Simulation summary

Compound  System  Theory  Remark  Result
InGaZnO4 (R3m) containing 1.4×10²¹ cm⁻³ of Ca_Zn defects (11.1% of Zn sites)  crystal with separate Ga and Zn layers, neutral dopants in a periodic supercell, undoped r2SCAN lattice parameters, without SOC  TASK on r²SCAN geometries  not checked against measurements  zone-folding-corrected conduction-band group velocity relative to the undoped band's, at the Fermi level that one electron per dopant would give 0.99; spectral weight of the unfolded conduction band at the level corresponding to one electron per dopant 97 %; proportion of conduction-band wavefunction weight on Ca sites at E_F assuming one electron per dopant 0.2 %; CB weight on replaced host atom (undoped, at E_F for n = N_dopant) 0.8 %
F-43m InP host with sulfur incorporated at 3.7% of the phosphorus lattice positions (7.3×10²⁰ cm⁻³)  without spin-orbit coupling, r2SCAN+rVV10 cell size and shape kept as before doping, periodically spaced neutral dopants  HSE06 on r²SCAN geometries  not checked against measurements  band velocity at E_F normalised to the undoped value after correction for band folding by the dopant array 0.98; band-unfolding weight on the Fermi surface 94 %; site-projected band weight on S (Fermi surface) 4.9 %; site-projected band weight at the Fermi surface (replaced atom, before doping) 1.5 %
In2O3:Tl (Ia-3, [Tl] = 9.5×10²⁰ cm⁻³, 3.12% of In sites)  uncharged dopants in a regular array, each next to 6 oxygen atoms, r2SCAN lattice as before doping, point symmetry 2 at the dopant, SOC ignored  HSE06 on r²SCAN geometries  not checked against measurements; another form is close in energy, and other methods may prefer it  zone-folding-corrected conduction-band group velocity relative to the undoped band's, at the Fermi level that one electron per dopant would give 0.99; spectral weight of the unfolded conduction band at the level corresponding to one electron per dopant 96 %; proportion of conduction-band wavefunction weight on Tl sites at E_F assuming one electron per dopant 6.3 %; CB weight on replaced host atom (undoped, at E_F for n = N_dopant) 1.6 %
β-Ga2O3:In (C2/m) with [In] = 3.2×10²¹ cm⁻³ (8.33% of the Ga sites)  periodic neutral impurity centers, 6 O in the first coordination shell, pristine r2SCAN lattice vectors, non-SOC calculation  r2SCAN  not checked against measurements  zone-folding-corrected conduction-band group velocity relative to the undoped band's, at the Fermi level that one electron per dopant would give 1; spectral weight of the unfolded conduction band at the level corresponding to one electron per dopant 98 %; proportion of conduction-band wavefunction weight on In sites at E_F assuming one electron per dopant 6.5 %; CB weight on replaced host atom (undoped, at E_F for n = N_dopant) 4.0 %
2H-MoSe2 (space group P63/mmc) with As replacing 1.56% of the Se atoms (5.0×10²⁰ cm⁻³)  bulk layered material, ordered neutral dopants, lattice constants fixed at pristine r2SCAN+rVV10 values, SOC neglected  TASK on r²SCAN+rVV10 geometries  not checked against measurements  band velocity at E_F normalised to the undoped value after correction for band folding by the dopant array 0.93; band-unfolding weight on the Fermi surface 76 %; site-projected band weight on As (Fermi surface) 4.7 %; site-projected band weight at the Fermi surface (replaced atom, before doping) 0.5 %
cubic In2O3 (Ia-3) doped with 1.9×10²¹ cm⁻³ Zr (6.25% of the In sites)  uncharged dopants in a regular array, each next to 6 oxygen atoms, r2SCAN lattice as before doping, point symmetry 2 at the dopant, SOC ignored  TASK on r²SCAN geometries  not checked against measurements; another form is close in energy, and other methods may prefer it  band velocity at E_F normalised to the undoped value after correction for band folding by the dopant array 0.95; band-unfolding weight on the Fermi surface 92 %; site-projected band weight on Zr (Fermi surface) 2.5 %; site-projected band weight at the Fermi surface (replaced atom, before doping) 3.3 %
heavily doped Si (Fd-3m) with B substituting for 0.781% of the host atoms (3.9×10²⁰ cm⁻³)  periodically repeated neutral dopants, lattice constants fixed at the undoped r2SCAN values, no SOC  HSE06 on r²SCAN geometries  not checked against measurements  band velocity at E_F normalised to the undoped value after correction for band folding by the dopant array 1; band-unfolding weight on the Fermi surface 99 %; site-projected band weight on B (Fermi surface) 1.3 %; site-projected band weight at the Fermi surface (replaced atom, before doping) 0.8 %
Y-doped ZnO (P63mc, 6.25% of Zn sites substituted, 2.6×10²¹ cm⁻³)  periodically repeated neutral dopants, lattice constants fixed at the undoped r2SCAN values, no SOC  TASK on r²SCAN geometries  not checked against measurements  band velocity at E_F normalised to the undoped value after correction for band folding by the dopant array 1.01; band-unfolding weight on the Fermi surface 93 %; site-projected band weight on Y (Fermi surface) 3.1 %; site-projected band weight at the Fermi surface (replaced atom, before doping) 2.7 %
3C-SiC (F-43m) with P on 3.12% of the C sites (1.5×10²¹ cm⁻³)  periodic array of neutral dopants, at the undoped r2SCAN lattice, no spin-orbit coupling  LAK on r²SCAN geometries  not checked against measurements  band velocity at E_F normalised to the undoped value after correction for band folding by the dopant array 1.01; band-unfolding weight on the Fermi surface 90 %; site-projected band weight on P (Fermi surface) 3.4 %; site-projected band weight at the Fermi surface (replaced atom, before doping) 0.8 %
2H-WSe2 (space group P63/mmc) with As replacing 2.08% of the Se atoms (6.7×10²⁰ cm⁻³)  bulk layered material, ordered neutral dopants, lattice constants fixed at pristine r2SCAN+rVV10 values, SOC neglected  LAK on r²SCAN+rVV10 geometries  not checked against measurements  band velocity at E_F normalised to the undoped value after correction for band folding by the dopant array 0.97; band-unfolding weight on the Fermi surface 84 %; site-projected band weight on As (Fermi surface) 3.5 %; site-projected band weight at the Fermi surface (replaced atom, before doping) 0.5 %
Bi-substituted 3C-SiC (F-43m) at a doping level of 3.0×10²¹ atoms/cm³ (6.25% of Si lattice positions)  periodically repeated neutral dopants, lattice constants fixed at the undoped r2SCAN values, no SOC  TASK on r²SCAN geometries  not checked against measurements  band velocity at E_F normalised to the undoped value after correction for band folding by the dopant array 0.97; band-unfolding weight on the Fermi surface 96 %; site-projected band weight on Bi (Fermi surface) 10 %; site-projected band weight at the Fermi surface (replaced atom, before doping) 4.7 %
F-43m InAs host with tin incorporated at 3.7% of the indium lattice positions (6.6×10²⁰ cm⁻³)  without spin-orbit coupling, r2SCAN+rVV10 cell size and shape kept as before doping, periodically spaced neutral dopants  r2SCAN  not checked against measurements; the band is ill-defined at some k-points  band velocity at E_F normalised to the undoped value after correction for band folding by the dopant array 1; band-unfolding weight on the Fermi surface 89 %; site-projected band weight on Sn (Fermi surface) 4.4 %; site-projected band weight at the Fermi surface (replaced atom, before doping) 2.5 %